DFT results

transition-state theory on rev-vdW-DF2//r²SCAN+rVV10 predicts that the reaction O-H* + MoCl5 → O-MoCl4* + HCl at a full inhibitor layer of (dimethylamino)trimethylsilane (bound by SiMe3(NMe2) + H* → SiC3H9* + C2H7N; 3.9 per nm²) on amorphous Ta2O5 surface bearing 4.7 OH groups per nm² (1.27 nm² cell, gas at 10 Pa) (remark: not checked against measurements; a surface atom is drawn up, over an unknown barrier; from a constrained structure, not a true saddle; one patch of a glass that a learned potential made; the slab has a lower form; with estimated vibrations) has a log10 of the forward rate constant from the adsorbed state (s⁻¹) at 400 °C of -19.0.
transition-state theory on rev-vdW-DF2//r²SCAN+rVV10 predicts that the reaction Mo(CO)6 → Mo(CO)5* + CO at a full inhibitor layer of HCOOH (bound by HCOOH + OH* → CHO2* + H2O; 4.5 per nm²) on amorphous Al2O3 surface bearing 7.2 OH groups per nm² (1.11 nm² cell, gas at 10 Pa) (remark: not checked against measurements; from a constrained structure, not a true saddle; one patch of a glass that a learned potential made; the slab has a lower form; with estimated vibrations) has a log10 of the forward rate constant from the adsorbed state (s⁻¹) at 250 °C of -11.6.
transition-state theory on rev-vdW-DF2//r²SCAN+rVV10 gives the reaction O-[C4H12NSi]* + HfCl4 → O-HfCl3* + [C4H12NSi]Cl at a full inhibitor layer of bis(dimethylamino)dimethylsilane (bound by SiMe2(NMe2)2 + H* → SiC4H12N* + C2H7N; 2.1 per nm²) on amorphous SiO2 surface bearing 4.1 OH groups per nm² (1.45 nm² cell, gas at 10 Pa) (remark: not checked against measurements; from a constrained structure, not a true saddle; one patch of a glass that a learned potential made; the slab has a lower form; with estimated vibrations) a log10 of the forward rate constant from the adsorbed state (s⁻¹) at 250 °C of 1.0.
transition-state theory on ωB97M-V//r²SCAN+rVV10 predicts that the reaction MoO2Cl2 → MoO2Cl* + Cl* at a full inhibitor layer of butanethiol (bound by BuSH + OH* → C4H9S* + H2O; 3.3 per nm²), less one molecule per cell, on amorphous HfO2 surface bearing 6.7 OH groups per nm² (1.19 nm² cell, gas at 10 Pa) (remark: not checked against measurements; from a constrained structure, not a true saddle; one patch of a glass that a learned potential made; with estimated vibrations) has a log10 of the forward rate constant from the adsorbed state (s⁻¹) at 400 °C of 11.3.